Calculated properties

Formula & Case & Theory & Remark & Infrared intensity I⊥ (per cell, field perpendicular to the surface plane) [km/mol] \\
\hline
amorphous SiO₂ surface model (OH coverage = 4.1 nm⁻²) & band of the torsion of OH bonded to Si (mixed with the motion of the slab's own bonds; skeletal bend at Si bonded to four O; one mode per cell) at the reacting site after the step O-H* + SiMe3(NEt2) → O-SiMe2(NEt2)* + CH4, 1.5 nm² supercell & rev-vdW-DF2 & not checked against measurements; one small patch, and a learned potential made the glass; the product may have lower forms; less sure, as it couples to atoms that were held & 0.0 \\
amorphous InGaZnO₄ surface model (OH coverage = 6.9 nm⁻²) & band of the bend of OH bonded to Ga (mixed with the bend of OH bonded to two Zn; the higher in wavenumber of 2 such; one mode per cell) at the reacting site after the step O-HfCl3* + H2O → O-HfCl2(OH)* + HCl (earlier: HfCl4 binds at O-H and loses Cl as HCl), 1.2 nm² supercell & PBEsol & not checked against measurements; one small patch, and a learned potential made the glass; other bonds also changed, which the equation doesn't show; the product may have lower forms & 0.4 \\
Ru(0001), with a quarter layer of O in hcp hollows (2×2) & band of the symmetric Ru-O stretch of O bonded to Hf and two Ru (one mode per cell) at the reacting site after the step HfCl4 → HfCl3* + Cl*, 1.0 nm² supercell & r2SCAN+rVV10 & not checked against measurements; the product may have lower forms & 21 \\
β-phase Si₃N₄ (0001) surface with areal densities of 6.0 NH₂/nm² and 6.0 NH/nm² & band of the symmetric N-H stretch of weakly hydrogen-bonded NH2 bonded to Si (2 modes per cell) at the reacting site after the step N-H* + Mo(NtBu)2(NMe2)2 → N-Mo(NtBu)2(NMe2)* + HNMe2, 1.5 nm² supercell & PBEsol & not checked against measurements; the product may have lower forms & 13 \\
clean Mo(110) surface & band of the symmetric C-H stretch of CH3 bonded to C (one mode per cell) at the reacting site after the step Pt(MeCp)Me3 → Pt(MeCp)Me2* + Me*, 1.1 nm² supercell & rev-vdW-DF2 & not checked against measurements; other bonds also changed, which the equation doesn't show; the product may have lower forms & 21 \\
W(110)-(2×1)-O surface, 0.5 ML O in threefold hollows & band of the rock of CH3 bonded to N (mixed with the antisymmetric N-C stretch of CH3 bonded to N; the 3rd highest in wavenumber of 3 such; 2 modes per cell) at the reacting site after the step SiMe3(NMe2) → SiMe3* + NMe2*, 1.1 nm² supercell & rev-vdW-DF2 & not checked against measurements; the product may have lower forms & 0.4 \\
HfO₂(1̄11) (monoclinic, hydroxylated, terminal OH 2.3/nm², bridging OH 2.3/nm²) & band of the Hf-O stretch of OH bonded to Hf (one mode per cell) at the reacting site before the step O-H* + Si2Cl6 → O-Si(SiCl3)Cl2* + HCl (SiCl3 = trichlorosilyl), 1.3 nm² supercell & PBEsol & not checked against measurements; less sure, as it couples to atoms that were held & 22 \\
bare Ir(111) & band of the antisymmetric Mo-F stretch of F bonded to Mo (the lower in wavenumber of 2 such; one mode per cell) at the reacting site after the step MoF6 → MoF5* + F*, 1.0 nm² cell & rev-vdW-DF2 & not checked against measurements; the product may have lower forms & 0.1 \\